We ran LAK on r2SCAN geometries on an O atom (bonded to 1 In, 1 Ga and 2 Zn at 1.84 to 2.18 Å) in low-density amorphous structure of InGaZnO4 at 5.24 grams per cubic centimetre (defect-free, quenched sample 3) (remark: such values missed their lab check; a learned potential made the glass) and found that its oxygen-17 quadrupolar coupling C_Q is 2.72 MHz.